First-principles data

- C₁₄H₁₂F₄Br₂N₂ in P2₁/c: rVV10 (remark: doubtful: two programs disagree under rVV10) harmonic mean of the directional hole effective masses 3.468 m0
- ordered Al₀.₆₂₅Ga₀.₃₇₅N in C222: DFT (PBEsol) (remark: doubtful) harmonic mean of the directional hole effective masses 0.734 m0
- B6 N1 P5 in Pmm2, +3% biaxial strain in the (001) plane, other dimensions held: DFT (r2SCAN) harmonic mean of the directional hole effective masses 0.285 m0, median energy of optical transitions 6.435 eV, total energy per atom referenced to zero strain 25.74 meV atom⁻¹, mean in-plane stress σ_∥ (positive = tensile) 12.37 GPa
- Br5 Cu1 Li4 in R3m, +2% uniaxial strain along [11-20]: SCAN harmonic mean of the directional hole effective masses 1.502 m0
- O4 Sc1 Ta1 in P2₁, +4.5% shear strain between [100] and [010]: rev-vdW-DF2 (remark: doubtful) harmonic mean of the directional hole effective masses 2.887 m0
- C38H22 in P21/c, at 1 GPa: TASK harmonic mean of the directional hole effective masses 2.898 m0
- C1 Ge1 in R3m: DFT (PBEsol) harmonic mean of the directional hole effective masses 0.396 m0
- R-Nb₂O₅, +1% biaxial strain in the (010) plane: DFT (r2SCAN) harmonic mean of the directional hole effective masses 1.946 m0, total energy per atom referenced to zero strain 2.082 meV atom⁻¹, mean in-plane stress σ_∥ (positive = tensile) 2.630 GPa
- SnGeTe3 in P21/c: r2SCAN+rVV10 (remark: doubtful) harmonic mean of the directional hole effective masses 0.570 m0
- C₄H₁₀Se in P2₁, at 1 GPa: rVV10 harmonic mean of the directional hole effective masses 4.428 m0
- ordered Ga₀.₈₇₅Al₀.₁₂₅Te₀.₂₅Se₀.₇₅ in P3m1: DFT (PBEsol) harmonic mean of the directional hole effective masses 0.241 m0
- C₄H₆O₂ in P2₁/c: r2SCAN+D3(BJ) harmonic mean of the directional hole effective masses 4.584 m0